DFT results

DFT (PBE) predicts that a (10-10)-oriented surface of 4H-silicon carbide (hydrogen-terminated film, 5.4 Å thick) has an ionization potential (IP) of 5.11 eV.
HSE06@PBE predicts that a (001)-oriented surface of zinc tungstate (P2/c) (10.0 Å thick) has an ionization potential (IP) of 9.02 eV.